Simulation summary

Q: What does vdW-DF3-opt2 give for B4PAsSb2 (space group Amm2) (under biaxial strain of +0.75% in the (010) plane)?
A: The total energy per atom referenced to zero strain is 1.578 meV atom⁻¹ and the mean biaxial stress (tension positive) is 2.224 GPa.

Q: What does SOGGA11 give for InN (space group F-43m) (+1% uniaxial strain along [110])?
A: The total energy per atom referenced to zero strain is 0.525 meV atom⁻¹ and the uniaxial stress (tension positive) is 1.122 GPa.

Q: What does r²SCAN give for Al2NP (space group Pmc2_1) (-3% uniaxial strain parallel to [010])?
A: The total energy per atom referenced to zero strain is 7.893 meV atom⁻¹ and the uniaxial stress (tension positive) is -5.573 GPa.

Task: estimate the GGA-PBEsol result for strontium magnesium titanium oxide (SrMg2Ti2O7) (space group Imm2) (-3% uniaxial strain parallel to [100]).
Answer: total energy per atom referenced to zero strain 6.846 meV atom⁻¹ and uniaxial stress (tension positive) -6.109 GPa